Calculated properties

compound	system	method	remark	result
amorphous InGaZnO4 of low density (5.24 g/cm³)	O atom (bonded to 1 In and 3 Zn; 3.53 Å from the defect) at an O vacancy (charge 0; the missing O was bonded to 2 In and 2 Zn; nearest metals In at 1.8 Å, In at 2.2 Å, Zn at 2.5 Å and Zn at 2.6 Å)	DFT (r2SCAN)	not checked against measurements; a learned potential made the glass; with the core hole its sign may differ	initial-state O 1s binding-energy shift (relative to its element's mean in the defect-free film) 0.74 eV; initial-state O 1s binding-energy shift (relative to the same atom without the defect) -0.05 eV
a-InGaZnO (In:Ga:Zn = 3:1:1)	O atom (neighbours Ga at 1.87 Å (which has 5 O), In at 2.18 Å (5 O), In at 2.25 Å (6 O), In at 2.30 Å (5 O)), non-defective cell, melt-quench realization 3	DFT (r2SCAN)	not checked against measurements; a learned potential made the glass	initial-state O 1s binding-energy shift (relative to its element's mean in the defect-free film) 0.30 eV
amorphous In-Ga-Zn oxide (In:Ga:Zn = 4:2:3)	O atom (bonded to 1 In, 1 Ga and 1 Zn; to 2 In, 1 Ga and 1 Zn without the defect; 3.19 Å from the defect) at an O vacancy (charge +2; the missing O was bonded to 2 In and 2 Zn; nearest metals Zn at 2.3 Å, In at 2.5 Å, Zn at 2.6 Å, In at 3.1 Å and In at 3.3 Å)	DFT (r2SCAN)	not checked against measurements; a learned potential made the glass; without the cell's charged background, about 0.2 eV higher per unit of positive charge; with the core hole its sign may differ	initial-state O 1s binding-energy shift (relative to its element's mean in the defect-free film) 0.44 eV; initial-state O 1s binding-energy shift (relative to the same atom without the defect) 0.02 eV
a-InGaZnO (In:Ga:Zn = 1:3:2)	O atom (bonded to 2 Ga and 1 Zn; 2.71 Å from the defect) at interstitial H (charge -1; as H on metal; nearest metals Zn at 1.9 Å, In at 1.9 Å, Ga at 2.6 Å, In at 2.8 Å and Zn at 2.8 Å)	DFT (r2SCAN)	not checked against measurements; a learned potential made the glass; usually not the lowest form at this charge; includes a lasting rearrangement of the glass; without the cell's charged background, about 0.2 eV higher per unit of positive charge; with the core hole its sign may differ	initial-state O 1s binding-energy shift (relative to its element's mean in the defect-free film) -0.23 eV; initial-state O 1s binding-energy shift (relative to the same atom without the defect) 0.11 eV